DFT results

Compound  Theory  Remark  D_0 [eV]
the gas-phase dissociation SiMe3(NHMe) → SiMe2(NHMe) + CH3  ωB97M-V//ωB97X-D3(BJ)  not checked against measurements  3.96
gas-phase dissociation Pd(allyl)2 → Pd(allyl) + allyl  B2GP-PLYP-D3(BJ)//ωB97X-D3(BJ)  not checked against measurements  3.19
the gas-phase dissociation Zr(MeCp)2Me → Zr(MeCp)Me + MeCp  PBE0-D3(BJ)//ωB97X-D3(BJ)  not checked against measurements  4.56
the gas-phase dissociation GeMe(OMe)2 → GeMe(OMe) + OCH3  r²SCAN-D4//ωB97X-D3(BJ)  not checked against measurements  2.14
gas-phase dissociation SiMeCl → SiCl + CH3  B2GP-PLYP-D3(BJ)//ωB97X-D3(BJ)  not checked against measurements  3.04
removal of H2O from gaseous BF3(OH2) to leave BF3  B2GP-PLYP-D3(BJ)//ωB97X-D3(BJ)  not checked against measurements  0.28
vapor-phase elimination of atomic O from TaO(OH) to give Ta(OH)  r²SCAN-D4//ωB97X-D3(BJ)  not checked against measurements  8.53
gas-phase dissociation AlMe(PH3) → AlMe + PH3  B2GP-PLYP-D3(BJ)//ωB97X-D3(BJ)  not checked against measurements  0.13